Calculated properties

Q: What does r2SCAN give for nitrogen incorporated on the carbon sublattice (next to 2 Mo, 1 Nb and 3 Zr) in Zr₂NbMoC₄ [P1̄] (1-in-16 replacement)?
A: The density of states within about 0.4 eV of the Fermi level is 0.322 states/eV per atom.

Task: estimate the MACE-MPA-0 (machine-learned potential) result for Y₂Sc₃N₅ [Immm] (remark: without LO-TO splitting).
Answer: highest zone-center phonon frequency 619 cm-1

Q: What does r2SCAN give for an ultrathin sheet of Sn₄TeS₃Se₄ [P3m1] (2-layer stack) (remark: doubtful)?
A: The ionization energy is 6.17 eV.

Task: estimate the r2SCAN result for oxygen incorporated on the nitrogen sublattice (next to 2 Mo and 4 Ta) in TaMoN₂ [Pmm2] (12.5% O doping).
Answer: density of states within about 0.4 eV of the Fermi level 0.395 states/eV per atom

Q: What does PBE give for Heusler Ni₂MnSn?
A: The density of states within about 0.2 eV of the Fermi level is 0.613 states/eV per atom, the mean Fermi velocity is 4.599 10⁵ m/s, the spin polarisation near the Fermi level is -25.26 % and the largest spin moment on one atom is 3.460 μB.

Task: estimate the LDA result for Mn₃Pt [P6₃/mmc].
Answer: density of states at the Fermi level 0.481 states/eV per atom

Q: What does PBEsol give for a neutral O vacancy (site 2 of 4) in BaSrTi2O6 [Cm] (30-atom cell)?
A: The mean outward shift of the defect site's first shell of neighbours is 0.171 Å and the largest shift of a host atom is 0.246 Å.

Q: What does PBE give for a MnP-type nickel monosilicide(010) slab (10.2 Å thick layer)?
A: The density of states within about 0.2 eV of the Fermi level is 0.364 states/eV per atom.